First-principles data

formula  symmetry  case  theory  remark  result
InPd₇  I4/mmm  -4.5% strain applied along the [001] axis  r2SCAN  doubtful  energy relative to the unstrained cell 6.273 meV/atom
ordered HfS₀.₅Se₁.₅  P3m1  -2% (0001) biaxial strain  r²SCAN+D3(BJ)  -  energy relative to the unstrained cell 10.29 meV/atom; mean in-plane stress, positive in tension -3.408 GPa
WPd8  I4/mmm  +3.6% shear strain between [100] and [001]  MACE-MPA-0 (machine-learned potential)  -  energy relative to the unstrained cell 5.882 meV/atom; shear stress 3.407 GPa
Ni3In4Sn  P4mm  +2.25% uniaxial strain along [110]  r2SCAN  -  energy relative to the unstrained cell 2.367 meV/atom; uniaxial stress, positive in tension 1.880 GPa
SrMoO3  Imma  +1.6% biaxial strain in the (001) plane, other dimensions held  PET-OMAD-S (machine-learned potential)  -  energy relative to the unstrained cell 8.153 meV/atom; mean in-plane stress, positive in tension 6.373 GPa
FeNi₄Pd₄  I4/mmm  -1.5% (110) biaxial strain  PET-OMat-S (machine-learned potential)  -  energy relative to the unstrained cell 3.735 meV/atom; mean in-plane stress, positive in tension -3.140 GPa
ordered K₀.₅Rb₀.₅CdIrCl₆  C2  -1% strain applied along the [100] axis  PBEsol  -  energy relative to the unstrained cell 0.221 meV/atom; uniaxial stress, positive in tension -0.143 GPa
BaCuSb  P6₃/mmc  +1.5% (101̄0) biaxial strain  MS1  -  energy relative to the unstrained cell 2.850 meV/atom; mean in-plane stress, positive in tension 1.301 GPa